{"compound": "tetragonal Cs₂K₂Mg₄Sb₃As", "space_group": "I4mm", "method": "r²SCAN", "E_form [eV/atom]": -0.75}
{"compound": "hexagonal magnesium gold aluminum silicide Mg₃AuAl₃Si₂", "space_group": "P6̄2m", "method": "rVV10", "mean density of states in a window of roughly ±0.2 eV centred on E_F [states/eV per atom]": 0.297}
{"compound": "tetragonal intermetallic MoNi₂Zn", "space_group": "P4/mmm", "method": "HSE", "theoretical bandgap energy [eV]": 0.00}
{"compound": "Y4RuCo", "space_group": "I422", "method": "DFT-LDA", "V/N [Å3/atom]": 22.1}
{"compound": "InGa2AlAs4", "space_group": "Pmm2", "system": "+1.6% biaxial strain in the (100) plane", "method": "HSE", "remark": "without LO-TO splitting", "highest phonon wavenumber at q = 0 (without LO–TO splitting) [1/cm]": 368}
{"compound": "cubic aluminum gallium nitride Al₃GaN₄", "space_group": "Pm3̄m", "method": "PET-OMAD-S (machine-learned potential)", "excess enthalpy over a mechanical mixture of Fm3̄m AlN and Fm3̄m GaN [meV/atom]": 24.11}
{"compound": "monoclinic mercury nitride HgN₂", "space_group": "C2/m", "method": "r2SCANh", "theoretical bandgap energy [eV]": 1.22}
{"compound": "monoclinic Hg₇S₂Se₂Te₃", "space_group": "C2/m", "method": "optB88-vdW", "mean density of states in a window of roughly ±0.4 eV centred on E_F [states/eV per atom]": 0.443}